DFT results

Within PBEsol (partly with r2SCAN force constants) + T-matrix and Boltzmann transport, substitutional Co on the Si site in 4H-silicon carbide (4H, hex. Si site, net charge +1, 1E+20 defects/cc, 300 K, relaxation-time approx., excl. free-carrier scattering) (remark: the same calculation in r2SCAN missed its lab check on dopants that give free carriers; the defect's scattering is probably a little low; from a small supercell, whose images affect the defect strongly) is found to have a frequency below which phonons carry 50% of the heat of 3.2 THz and a phonon mean free path Λ corresponding to a normalized cumulative thermal conductivity of 50% of 1300 nm.